DFT results

When orthorhombic MoO9W2 [Cmmm, orthorhombic] (+1.5% [100]/[010] shear strain) is calculated with GGA-PBE, the average nearest-neighbor distance is 1.908 Å, the shortest W–neighbor distance in the first coordination shell is 1.904 Å and the longest W–X distance (X = first-shell neighbor) is 1.933 Å.